Simulation summary

hybrid DFT (HSE06) run on monoclinic ZrO2 (P21/c), Hf on Zr's site next to Ta on Zr's site, charge 0, spin 1/2, about C1 symmetry, nucleus: O with 3 Zr at 2.17 to 2.25 Å and 1 Ta at 2.23 Å, 2.23 Å from the atom with the most spin finished: principal ¹⁷O hyperfine value (smallest in size) = -0.79 MHz, principal ¹⁷O hyperfine value (middle in size) = 3.70 MHz, principal ¹⁷O hyperfine value (largest in size) = 4.81 MHz, core-polarization part of the isotropic ¹⁷O hyperfine coupling = -0.07 MHz
hybrid DFT (HSE06) run on hafnia (Pca2_1), pair made of titanium substituting for hafnium and carbon substituting for oxygen, charge -1, spin 1/2, on the O site with 3 Hf at a mean 2.10 Å, about C1 symmetry, nucleus: O with 3 Hf at 2.08 to 2.18 Å and 1 Ti at 2.38 Å, 2.79 Å from the atom with the most spin (remark: this charge is never the stable one; the electron may be partly the host's own) finished: principal ¹⁷O hyperfine value (smallest in size) = -15.2 MHz, principal ¹⁷O hyperfine value (middle in size) = -15.3 MHz, principal ¹⁷O hyperfine value (largest in size) = -28.4 MHz, core-polarization part of the isotropic ¹⁷O hyperfine coupling = 3.14 MHz